First-principles data

At the LAK on r2SCAN geometries level, a Zn atom (neighbours O at 1.91, 1.93 and 2.01 Å; nearest metal Zn at 2.90 Å; 2.15 Å from the defect) at an O vacancy with one H 3.5 Å away (charge 0; as H on metal; the missing O was bonded to 1 In, 1 Ga and 2 Zn; the metals nearest to the vacant site are Zn at 1.6 Å, Ga at 2.1 Å, Zn at 2.2 Å, Zn at 2.2 Å and Zn at 3.6 Å) in InGaZnO4 with an amorphous structure (remark: a learned potential made the glass; this form is never the stable one in HSE06) shows a s-orbital spin population in the atom's PAW sphere of 0.002 electrons, a p contribution to the atom's net spin in its projector augmented-wave (PAW) sphere of 0.009 electrons and a local d spin magnetization in the PAW sphere of 0.008 electrons.
At the LAK on r2SCAN geometries level, an H atom (neighbours Ga at 1.66 Å (which has 3 O), Ga at 1.83 Å (3 O); nearest O at 2.61 and 2.65 Å) at an O vacancy holding one H (charge 0; as H on metal; the missing O was bonded to 3 Ga; nearest metals Ga at 1.6 Å, Ga at 2.0 Å, Ga at 2.1 Å, Zn at 3.2 Å and Zn at 3.3 Å) in amorphous ternary oxide containing gallium and zinc in a mole ratio of 1 to 1 (remark: a learned potential made the glass; it may ionize in a larger cell; this form is never the stable one in HSE06) shows a s-orbital spin population in the atom's PAW sphere of 0.026 electrons.
At the LAK on r2SCAN geometries level, an O atom (neighbours Zn at 1.86 Å (which has 2 O), Ga at 1.87 Å (5 O), Zn at 1.97 Å (4 O); 1.79 Å from the defect) at an O vacancy with one H 3.9 Å away (charge 0; as H on metal; the missing O was bonded to 2 Ga and 1 Zn; the metals nearest to the vacant site are Zn at 1.4 Å, Ga at 1.9 Å, Ga at 2.3 Å, Zn at 3.1 Å and Zn at 3.7 Å) in a-In–Ga–Zn–O with cation ratio In:Ga:Zn = 1:3:2 (remark: a learned potential made the glass; this form is never the stable one in HSE06) shows a s-orbital spin population in the atom's PAW sphere of 0.004 electrons and a p contribution to the atom's net spin in its projector augmented-wave (PAW) sphere of 0.073 electrons.
At the DFT (r2SCAN) level, a Ga atom (neighbours O at 1.92, 1.93 and 2.04 Å; H at 1.54 Å; nearest metal Ga at 3.15 Å; 1.54 Å from the defect) at an O vacancy with one H 2.3 Å away (charge 0; as H on metal; the missing O was bonded to 2 Ga and 1 Zn; the metals nearest to the vacant site are Ga at 1.6 Å, Zn at 2.6 Å, Ga at 2.9 Å, Zn at 3.4 Å and Ga at 3.4 Å) in a-In–Ga–Zn–O with cation ratio In:Ga:Zn = 2:3:1 (remark: a learned potential made the glass; this form is never the stable one in HSE06) shows a s-orbital spin population in the atom's PAW sphere of 0.006 electrons, a p contribution to the atom's net spin in its projector augmented-wave (PAW) sphere of 0.007 electrons and a local d spin magnetization in the PAW sphere of 0.001 electrons.
According to HSE06 on r2SCAN geometries, a Ga atom (neighbours O at 1.89, 1.95, 2.04, 2.05, 2.08 and 2.22 Å; nearest metal Ga at 2.89 Å; 6.03 Å from the defect) at an O vacancy holding one H (charge 0; as H on metal; the missing O was bonded to 2 In and 2 Zn; nearest metals Zn at 1.9 Å, In at 2.3 Å, In at 2.3 Å, Zn at 2.5 Å and Zn at 3.1 Å) in amorphous In-Ga-Zn oxide (In:Ga:Zn = 3:1:1) (remark: a learned potential made the glass; it may ionize in a larger cell; this form is never the stable one in HSE06) has a s-orbital spin population in the atom's PAW sphere of 0.008 electrons, a p contribution to the atom's net spin in its projector augmented-wave (PAW) sphere of 0.005 electrons and a local d spin magnetization in the PAW sphere of 0.001 electrons.
According to HSE06 on r2SCAN geometries, an In atom (neighbours O at 2.12, 2.15, 2.16, 2.20, 2.22 and 2.26 Å; nearest metal Ga at 3.09 Å; 4.85 Å from the defect) at an O vacancy holding one H (charge 0; as H on metal; the missing O was bonded to 1 In and 2 Ga; nearest metals Ga at 1.9 Å, In at 2.2 Å, Ga at 2.3 Å, Ga at 3.1 Å and Ga at 3.5 Å) in amorphous In-Ga oxide (In:Ga = 1:5) (remark: a learned potential made the glass; this form is never the stable one in HSE06) has a s-orbital spin population in the atom's PAW sphere of 0.003 electrons, a p contribution to the atom's net spin in its projector augmented-wave (PAW) sphere of 0.002 electrons and a local d spin magnetization in the PAW sphere of 0.001 electrons.